Calculated properties

GaZnY (space group P6_3mc)
functional: MS-B86bl
formation energy: -0.65 eV/atom

W2NbC (space group Cmcm)
functional: r2SCAN+SOC
formation energy: 0.06 eV/atom

SiSSe (space group I212121)
functional: r²SCAN
formation energy: -0.63 eV/atom

ordered AlSiAs0.5P0.5 (space group Cm)
functional: PET-OMAD-S (machine-learned potential)
formation energy: -0.28 eV/atom

NiAgY (space group Imma)
functional: PBEsol
formation energy: -0.24 eV/atom

Ga3Co4Mn (space group R-3m)
functional: HSE06
remark: doubtful
formation energy: -0.21 eV/atom

InSbTeSSe (space group Pm)
functional: SCAN+rVV10
formation energy: -0.21 eV/atom

LaHS2 (space group P2_1/m)
functional: SevenNet-0 (machine-learned potential)
formation energy: -1.47 eV/atom